Computed values

HSE12s run on (111)-oriented cubic Ra₂Si surface (space group Fm-3m), film thickness 9.3 Å finished: computed VBM–CBM gap = 0.0 eV
HSE06 run on (100)-oriented triclinic CuClI surface (space group P-1), film thickness 12.0 Å (remark: doubtful: the run may have ended in a false, metastable or unconverged electronic or spin state) finished: computed VBM–CBM gap = 0.0 eV